Simulation summary

Within r2SCAN+rVV10, the point defect P_N (next to 3 Mg, 1 Ti and 2 Zr) in Mg2ZrTiN4 in P2/m, #10 (1 out of 16) is found to have a calculated widest DOS gap near the Fermi level EF of 0.854 eV and a calculated highest occupied to lowest unoccupied eigenvalue gap of 0.854 eV.
Within rVV10, the point defect Sb_Se (site 6 of 6) in ordered WSe1.5Te0.5 in P1, #1 (1 out of 12) (remark: doubtful: this method may have relaxed the cell to another structure than the given one) is found to have a calculated widest DOS gap near the Fermi level EF of 0.794 eV.